DFT results

Within DFT (PBEsol), the (001) surface of MnPt6Ni5 (P2/m) (6.5 Å film) is found to have an average DOS within approximately ±0.2 eV of the Fermi level of 1.723 states/eV per atom, an electron spin polarization in an energy window around EF of -36.08 % and a maximum site-projected spin moment of 3.422 μ_B.